DFT results

Compound, Symmetry, Method, Calculated energy band gap [eV], experiment
K4As2O5, Cm, HSE06, 4.7, -
RbCu2HfCl8, P-1, r²SCAN+rVV10, 0.5, -
Li2Cu2O(SO4)2, P42, HSE06, 3.6, -
CuRh(SO4)2, C2/m, HSE06, 0.0, -
Cd3GeSe2F6, C2/m, r²SCAN, 2.5, -
strontium monosulfide (SrS), Pm-3m, HSE06, 2.7, SrS (Fm-3m): band gap 4.1 eV (298 K)
RbAgFe2Br8, P-3, HSE06, 2.5, -
BaAgSb, R3m, HSE06, 0.4, -